Computed values

amorphous oxide with a metal composition of In:Ga:Zn = 4:2:3, O atom (bonded to 1 In, 2 Ga and 1 Zn; 3.24 Å from the defect) at an O vacancy holding one H (charge +1; as H on metal; the missing O was bonded to 3 In; nearest metals In at 2.0 Å, In at 2.2 Å, In at 2.2 Å, Ga at 3.0 Å and Zn at 3.1 Å) by DFT (r2SCAN) (remark: not checked against measurements; a learned potential made the glass; without the cell's charged background, about 0.2 eV higher per unit of positive charge; with the core hole its sign may differ) → initial-state O 1s binding-energy shift (relative to its element's mean in the defect-free film) 0.79 eV, initial-state O 1s binding-energy shift (relative to the same atom without the defect) 0.09 eV
hexagonal wurtzite ZnO with 2.08% oxygen deficiency in the form of uncompensated vacancies, relaxed lattice, Zn48O47 simulation cell by r2SCAN+rVV10 (remark: not checked against measurements) → electromechanical coupling kt² 7.9 %
wurtzite CoO(0001) with 5.7 bridging OH per nm² (a model of cobalt's native oxide), reaction O-H* + HfCl4 → O-HfCl3* + HCl at a full inhibitor layer of acetylacetone (enol) (bound by Hacac + OH* → C5H7O2* + H2O; 2.8 per nm²), 1.40 nm² cell, gas at 10 Pa by transition-state theory on rev-vdW-DF2//r2SCAN+rVV10 (remark: not checked against measurements; from a constrained structure, not a true saddle; the products lie above the transition state; this method nearly closes the oxide's gap; with estimated vibrations) → Arrhenius activation energy of the reaction from the adsorbed state (250 °C) 0.64 eV, log10 of the rate constant of the reaction from the adsorbed state in s⁻¹ (250 °C) 6.9, log10 of the reaction probability per collision (250 °C) 0.0
Si(100)-(2×1), with one Cl on each dimer atom, one impact of a neutral 50 eV Ar atom, incident along the normal, aimed at a point 0.1 Å from the highest atom, which is Cl, on a line that passes 0.10 Å from Cl 1.9 Å above the top and 0.67 Å from Si at the top, slab at 0 K by r2SCAN molecular dynamics (remark: one trajectory, not a mean) → kinetic energy of the atoms that stay (at the run's end, after 530 fs) 9.41 eV, gain in potential energy (at the run's end, after 530 fs) 19.29 eV, energy carried off by the damping that stands for the surrounding solid (at the run's end, after 530 fs) 20.55 eV
anatase TiO2/ZrO2 (001) superlattice, 2 and 2 cation planes in turn, stress-free, space group P21/m, the ideal anatase cell's axes a ≤ b, single domain at 0 K and fixed strain by DFT-LDA (remark: the same calculation in r2SCAN+rVV10 missed its lab check) → permittivity between fields of ±1 MV/cm (normal to the layers) 17.7, polarization induced by 1 MV/cm (normal to the layers) 1.48 μC/cm², energy density stored at 1 MV/cm (normal to the layers) 0.74 J/cm³
amorphous In-Ga-Zn oxide (In:Ga:Zn = 1:2:1), Zn atom (neighbours O at 1.94, 2.01 and 2.04 Å; H at 1.67 Å; nearest metal Ga at 2.85 Å; 1.67 Å from the defect) at interstitial H (charge -1; as H on metal; nearest metals Zn at 1.7 Å, Ga at 1.9 Å, Ga at 2.5 Å, Ga at 2.8 Å and Zn at 3.1 Å) by HSE06 ΔSCF on r2SCAN geometries (remark: not checked against measurements; a learned potential made the glass; usually not the lowest form at this charge; includes a lasting rearrangement of the glass; without the cell's charged background, about 0.2 eV higher per unit of positive charge) → core-level Zn 2p binding-energy shift (relative to its element's mean in the defect-free film) 0.28 eV
near-interface O vacancy at Al2O3 on cation-terminated In0.5Ga0.5As(001), 0.0 Å into the amorphous Al2O3 from interface 2, the lower cation-terminated (001) face of In0.5Ga0.5As against Al2O3, at a site bonded to 1 Al + 1 Ga + 1 In by DFT (r2SCAN) (remark: one site in one model; shallow levels aren't counted; a lower structure may be missing) → stable charge across the gap of In0.5Ga0.5As 2 e
O-covered Mo(110) (0.50 ML, threefold sites, 2×1), F atom (bonded to 3 Mo of the surface; one of 2 alike) of reacted MoF6 (split into F4Mo (on Mo and O) and 2 × F (on Mo)), θ = 0.89 nm⁻² by PBEsol ΔSCF on r2SCAN+rVV10 geometries (remark: not checked against measurements; other products may be lower) → core-level F 1s binding-energy shift (relative to F bonded to Mo in gaseous MoF6, after adding the adsorbate-free surface's work function) -3.27 eV
gaseous Te(OMe), name: methoxotellurium by binary-encounter-Bethe (BEB) theory on Hartree-Fock orbitals with an ωB97M-V threshold (remark: not checked against measurements) → electron-impact ionization rate coefficient (Maxwellian electrons, kT = 2 eV) 5.7e-16 m³/s, electron-impact ionization rate coefficient (Maxwellian electrons, kT = 3 eV) 3.4e-15 m³/s, electron-impact ionization rate coefficient (Maxwellian electrons, kT = 5 eV) 1.7e-14 m³/s, electron-impact ionization rate coefficient (Maxwellian electrons, kT = 10 eV) 7.5e-14 m³/s
the gas-phase dissociation SFCl⁻ → SF + Cl⁻ by ωB97M-V//ωB97X-D3(BJ) (remark: not checked against measurements) → dissociation energy at 0 K 1.00 eV
aqueous-phase Ge–H bond breaking by the OH⁻ ion in GeH(GeH3)F-H (a molecular model of germanium), 3 extra explicit H2O, [etchant] = 1 M, associative pathway by ωB97M-V/SMD//B3LYP-D4 (remark: this method missed its lab check; no saddle was found, so a constrained structure stands in for it; in ωB97M-V/SMD it lies below a neighboring minimum, so is no barrier from that side) → Gibbs energy of the first transition state relative to the separated reactants (Ge-O forms, 25 °C) 29.6 kJ/mol
wurtzite Ga0.75Sc0.25N with Al on 8.33% of the cation sites, stress-free, one quasi-random Ga32Sc12Al4N48 cell, single domain by DFT-LDA (remark: the same calculation in r2SCAN+rVV10 missed its lab check) → piezoelectric constant d33 10.3 pm/V, piezoelectric constant d31 -4.1 pm/V, piezoelectric constant d15 -3.6 pm/V, piezoelectric constant d33,f of a clamped film (along c) 6.33 pm/V
amorphous In-Zn oxide (In:Zn = 1:2), O atom (bonded to 1 In and 3 Zn at 1.95 to 2.21 Å), defect-free, quenched sample 2 by HSE06 on r2SCAN geometries (remark: such values missed their lab check; a learned potential made the glass) → quadrupole coupling C_Q of ¹⁷O -3.08 MHz
amorphous InGaZnO4 with a low mass density of 4.75 g cm⁻³, O atom (bonded to 2 Ga and 1 Zn; 3.91 Å from the defect) at an O vacancy holding one H (charge -1; as H on metal; the missing O was bonded to 1 Ga and 3 Zn; nearest metals Ga at 1.7 Å, Zn at 1.8 Å, Zn at 2.1 Å, Ga at 3.7 Å and In at 3.7 Å) by DFT (r2SCAN) (remark: such values missed their lab check; a learned potential made the glass; it may ionize in a larger cell; metals trap two of the electrons, and in HSE06 such forms are almost never as stable as charge +1) → quadrupole coupling C_Q of ¹⁷O -4.12 MHz, field-gradient asymmetry η 0.77
gas-phase dissociation Mo(NtBu)2Me⁻ → Mo(NtBu)2 + CH3⁻ by ωB97M-V//ωB97X-D3(BJ) (remark: not checked against measurements; a ground state's spin is unsure) → dissociation energy at 0 K 4.16 eV
the gas-phase dissociative electron attachment e⁻ + SnHEt2 → SnHEt⁻ + C2H5 by PBE0-D3(BJ)//ωB97X-D3(BJ) (remark: not checked against measurements) → thermochemical threshold energy at 0 K 0.51 eV
*CH3CHCHC → *CH2CHCHC + *H on CoSi2(111) (Si-terminated) by r2SCAN+rVV10//rev-vdW-DF2 (remark: the same calculation in rev-vdW-DF2 missed its lab check) → activation barrier from the adsorbed reactant 1.27 eV
amorphous oxide of Ga and Zn in the atomic ratio 1:2, Ga atom (bonded to 4 O; 3.93 Å from the defect) at an O vacancy (charge +2; the missing O was bonded to 1 Ga and 2 Zn; nearest metals Zn at 2.1 Å, Ga at 2.5 Å, Zn at 2.5 Å, Ga at 2.6 Å and Ga at 3.7 Å) by LAK on r2SCAN geometries (remark: such values missed their lab check; a learned potential made the glass) → quadrupole coupling C_Q of ⁷¹Ga -10.5 MHz
bond scission of adsorbed CH3C(CH)C(CH2)CH2 that gives CH3C(C)C(CH2)CH2* and H* on ruthenium (10-15) by r2SCAN+rVV10//rev-vdW-DF2 (remark: not checked against measurements) → reaction energy (each species adsorbed separately) -0.74 eV
amorphous indium gallium zinc oxide (In:Ga:Zn = 1:3:6 in atomic ratio) with interstitial hydrogen, S3 (154-atom structural model) by r2SCAN + transition-state theory (remark: a learned potential made the glass; the activation energy is too high, to judge by measurements) → log10 of the defect's diffusivity in cm²/s (charge +1, at 100 °C) -16.8, log10 of the defect's diffusivity in cm²/s (charge +1, at 200 °C) -13.7, log10 of the defect's diffusivity in cm²/s (charge +1, at 300 °C) -11.7, log10 of the defect's diffusivity in cm²/s (charge +1, at 400 °C) -10.3
wurtzite AlN with 16.7% La on the cation sublattice, cell relaxed to zero stress, single Al40La8N48 SQS, lowest-energy polarization inversion path found with no imposed uniformity, 48 f.u. by DFT (PBEsol) (remark: not checked against measurements) → switching barrier 44.5 meV per formula unit
bilayer of GaSe-type In2SSe (Se-In-In-S from the bottom) on InSe midway between AbbA BaaB and AbbA CbbC stacking, stacking order: bottom → top, anions: uppercase, in-plane lattices: strained to match by DFT-LDA (remark: not checked against measurements) → energy relative to AbbA BaaB stacking 16.89 meV per unit cell, interlayer spacing between the facing atomic planes 3.046 Å, electrostatic potential step (vacuum above minus below) -202.4 mV
W(110) (clean surface), reaction Mo(MeCp)(CO)2(NO) → O* + C8H7MoNO2* (Mo(MeCp)(CO)2(NO) = dicarbonyl(methylcyclopentadienyl)(nitrosyl)molybdenum) at a full inhibitor layer of (dimethylamino)trimethylsilane (bound by SiMe3(NMe2) → SiC5H14N* + ½ H2; 2.0 per nm²), less one molecule per cell,, 10 Pa gas pressure, 1.48 nm² cell by transition-state theory on r2SCAN+rVV10 (remark: not checked against measurements; an upper limit; with estimated vibrations) → log10 of the net rate per site in s⁻¹, ignoring competing reactions (150 °C) 4.2, log10 of the net rate per site in s⁻¹, ignoring competing reactions (250 °C) 4.2, log10 of the net rate per site in s⁻¹, ignoring competing reactions (350 °C) 4.1
a-SiO2 (4.1 OH/nm²), reaction O-H* + MoCl5 → O-MoCl4* + HCl at a full inhibitor layer of 1,3-dimethylimidazol-2-ylidene (bound by IMe + H* → C5H9N2*; 0.7 per nm²), 10 Pa gas pressure, 1.45 nm² cell by transition-state theory on r2SCAN+rVV10 (remark: not checked against measurements; one patch of a glass that a learned potential made; the slab has a lower form; with estimated vibrations) → Arrhenius activation energy of the reaction from the adsorbed state (400 °C) 2.01 eV, log10 of the prefactor of the reaction from the adsorbed state in s⁻¹ (400 °C) 13.2, log10 of the rate constant of the reaction from the adsorbed state in s⁻¹ (400 °C) -1.8, log10 of the reverse rate constant in s⁻¹ (400 °C) 10.1, log10 of the reaction probability per collision (400 °C) -3.1